Calculated properties

Q: What does LDA + Landauer transport give for Co at the symmetric (101̄3)[12̄10] tilt GB in Ru (hcp) (substituting for Ru, 1.5 solute atoms per nm²) (remark: the same calculation in r2SCAN missed its lab check on pure metals' clean boundaries; the functionals differ widely on the added resistance; what a magnetic solute adds depends strongly on the functional; the functionals differ on the solute's moment; may not be converged; its magnetic state is unsure)?
A: The specific resistance added to the clean boundary's is 0.005 fΩ m², the specific resistance is 0.323 fΩ m², the mean electron reflection probability is 36.3 % and the Landauer conductance per area is 1.122 ×10¹⁵ S/m².

Q: What does PBEsol + Landauer transport give for Al at the Σ3 (110) twist grain boundary in bcc Mo (substituting for Mo, 4.75 solute atoms per nm²) (remark: the same calculation in r2SCAN missed its lab check on pure metals' clean boundaries; the solute hardly binds there; the solute's site lies off the boundary plane; may not be converged)?
A: The specific resistance added to the clean boundary's is 0.343 fΩ m², the specific resistance is 1.08 fΩ m², the mean electron reflection probability is 56.5 % and the Landauer conductance per area is 0.5212 ×10¹⁵ S/m².